Simulation summary

Crystal & Symmetry & Case & Functional & Remark & Result \\
\hline
oxygen vacancy in 10:1:1 amorphous In-Ga-Zn oxide (In:Ga:Zn cation ratio) & - & mean over samples & DD-PBE0 & a learned potential made the glass; not checked against measurements; some of its traps are shallow in r2SCAN, and may ionise in a larger cell & (+2/0) charge transition level below the conduction band minimum, between the most stable site of each charge state -0.27 eV \\
bare TiN(100) surface relative to an amorphous Si$_3$N$_4$ surface with NH$_2$ and NH densities of 4.3 and 4.3 nm⁻² & - & initial uptake of (2,4-dimethylpentadienyl)(ethylcyclopentadienyl)ruthenium after the inhibitor acetylacetone (enol) (100 Pa; a layer with a one-molecule gap in each cell wherever it stays), precursor at 10 Pa & transition-state theory on optB88-vdW//r2SCAN+rVV10 (no better than guessing on published processes) & r2SCAN+rVV10 missed its lab check on sticking probabilities; first steps on ideal surfaces, not a film's selectivity; one patch of a glass that a learned potential made; the slab has a lower form; this approach missed its lab check on selectivity; uptake on Si3N4 may be too low; uptake on TiN(100) may be too low & log10(rate on TiN(100) / rate on Si$_3$N$_4$) at 150 °C -31.3; log10(rate on TiN(100) / rate on Si$_3$N$_4$) at 250 °C -25.3; log10(rate on TiN(100) / rate on Si$_3$N$_4$) at 350 °C -21.2 \\
HfZrO$_4$ & Pc & N replacing O paired with F replacing O, an ordered alloy, in its lowest form at each charge & DD-r2SCAN & its two charges lie on unlike sites or axes; not checked against measurements & (2+/0) defect level above the top of the valence band 2.03 eV; dε(+2/0)/dP, referenced to the VBM -10 meV/GPa; linear pressure coefficient of E$_{CBM}$ − ε(+2/0) 23 meV/GPa \\
silicon vacancy near the interface between SiO$_2$ and Si$_{0.75}$Ge$_{0.25}$(110) strained to the Si lattice & - & 4.5 Å into the Si0.75Ge0.25 from interface 2, at a site bonded to 1 Ge + 3 Si & TASK & one site in one model; a nearby site is lower; a lower state of another sort isn't counted; a broken-symmetry spin state; the same calculation in HSE06 missed its lab check & effective electron correlation energy, U_eff, of the defect in charge state -1 0.46 eV \\
low-density a-InGaZnO$_4$ model with ρ = 4.75 g·cm⁻³ & - & O atom (neighbours Ga at 1.82 Å (which has 3 O), Zn at 1.96 Å (4 O), In at 2.06 Å (4 O); 2.75 Å from the defect) at an O vacancy holding one H (charge 0; as H on metal; the missing O was bonded to 2 In and 1 Ga; nearest metals Ga at 1.8 Å, In at 2.2 Å, In at 2.4 Å, Ga at 3.3 Å and Zn at 3.3 Å) & LAK on r2SCAN geometries & a learned potential made the glass; it may ionize in a larger cell; this form is never the stable one in HSE06 & s contribution to the local spin moment in the PAW sphere 0.007 electrons; p-orbital spin population in the atom's PAW sphere 0.029 electrons \\
the second transition state in the aqueous cleavage of the Si-N bond of Si(CH3)2(NH2)-NHSiH3 (a cluster model of SiCN) by HF2⁻ & - & 3 further explicit waters, etchant at 1 mol/L, associative path; at this point: 2 H transfers & B3LYP-D4/C-PCM & - & silicon–nitrogen separation along the bond to the leaving group 1.856 Å; abs(ν$_{imag}$) 874 cm⁻¹ \\
(111) face of bare iridium & - & ordered monolayer of the thiol C8H18S (R-SH → RS* + ½ H2, R = octyl) & BEEF-vdW on rev-vdW-DF2 geometries & not checked against measurements; a thicker slab probably binds a little more strongly; a small difference, which magnifies errors & energy change per molecule added on taking the packing density from 3.93 to 4.49 per nm² (negative if energy is released) -1.4 eV; energy change per molecule added on taking the packing density from 4.49 to 5.24 per nm² (negative if energy is released) -1.7 eV \\
gas-phase conversion of CuCl to Cu(SiHCl$_2$) via silylation by SiH$_2$Cl$_2$ with release of HCl & - & - & transition-state theory with Eckart tunneling on PW6B95-D3(BJ)//ωB97X-D3(BJ) & not checked against measurements & log10 of the high-pressure-limit rate constant (cm³ molecule⁻¹ s⁻¹) at 100 °C -24.4; log10 of the high-pressure-limit rate constant (cm³ molecule⁻¹ s⁻¹) at 200 °C -21.9; log10 of the high-pressure-limit rate constant (cm³ molecule⁻¹ s⁻¹) at 300 °C -20.3; log10 of the high-pressure-limit rate constant (cm³ molecule⁻¹ s⁻¹) at 400 °C -19.2 \\